Calculated properties

Compound, Symmetry, Case, Method, Result
Ga5AlN6, Cmmm, (001) in-plane biaxial strain of +2%, GFN1-xTB (tight binding), volume per atom 11.2 Å³ per atom
LuNi2Si2, I4/mmm, -2% [100] uniaxial strain, PBEsol, DOS near EF (about ±0.2 eV) 0.641 states/eV per atom; ΔE vs. the undeformed cell 3.283 meV/atom; σ_uniaxial (tensile > 0) -3.587 GPa